Computed values

r²SCAN predicts that CaAuSi3 (space group I4mm) has a K0 of 95 GPa. r2SCAN+rVV10 gives Tl2Hg2ZnS4 (space group C2/c) a K0 of 30 GPa.